{"formula": "ZrTe3/AlP(001) Schottky contact", "xc": "r2SCAN with HSE06 band edges", "remark": "this method failed its lab check", "electron barrier [eV]": 0.55, "hole barrier [eV]": 1.70}
{"formula": "AgGaS2(110) (I-42d)/Si(110) (Fd-3m)", "xc": "r2SCAN+rVV10", "remark": "this method missed its lab check", "valence offset (film less substrate) [eV]": -0.95, "conduction offset (film less substrate) [eV]": -0.12}
{"formula": "La2Si2O7(011) (P2_1/c)/GdTaO4(001) (P2/c) junction", "xc": "r2SCAN+rVV10", "work of separation [J/m²]": 1.08, "shortest distance across [Å]": 2.20, "interface dipole [eV]": -1.98}
{"formula": "WSi2(110) (I4/mmm) on top of SrTiO3(110) (Pm-3m)", "xc": "r2SCAN+rVV10 with HSE06 band edges", "remark": "this method failed a lab check: a barrier's change between two metals on one substrate", "electron barrier [eV]": 0.16, "hole barrier [eV]": 3.17}
{"formula": "SnP3/SiGe(110) Schottky contact", "xc": "r2SCAN", "interface energy [J/m²]": 0.68}
{"formula": "Pt2Si(112) (I4/mmm) on top of Zn3P2(100) (P4_2/nmc)", "xc": "r2SCAN+rVV10 with HSE06 band edges", "remark": "this method failed a lab check: a barrier's change between two metals on one substrate", "electron barrier [eV]": 0.40, "hole barrier [eV]": 0.77}
{"formula": "Nb3Sn(110) (Pm-3n)/GaP(110) (F-43m) junction", "xc": "r2SCAN+rVV10", "shortest distance across [Å]": 2.42, "interface dipole [eV]": -1.24}
{"formula": "substitutional Sb on the N site at the In0.25Ga0.75N/GaN(0001) interface", "case": "2.85 × 10¹⁴ atoms per square centimeter", "xc": "HSE06", "segregation energy (from the interior of GaN) [eV]": -0.63, "segregation energy (from the interior of In0.25Ga0.75N) [eV]": -0.12, "partition energy (inside In0.25Ga0.75N less inside GaN) [eV]": -0.51}
{"formula": "Zn(0001) on CaO(001) (rock salt structure)", "xc": "r2SCAN+rVV10 with HSE06 band edges", "electron barrier [eV]": 2.74}
{"formula": "MgMoN2(0001) (P6_3/mmc)/RbBr(100) (Fm-3m) junction", "xc": "r2SCAN+rVV10", "work of separation [J/m²]": 0.43, "shortest distance across [Å]": 2.59, "interface dipole [eV]": 2.31}
{"formula": "Ti(10-10) (P6_3/mmc) on top of RbLaSe2(10-14) (R-3m)", "xc": "r2SCAN+rVV10 with HSE06 band edges", "remark": "this method failed a lab check: a barrier's change between two metals on one substrate", "electron barrier [eV]": 0.34, "hole barrier [eV]": 2.53}
{"formula": "CuAl/c-BN(110) Schottky contact", "xc": "r2SCAN with HSE06 band edges", "remark": "this method failed its lab check", "electron barrier [eV]": 2.70, "hole barrier [eV]": 3.08}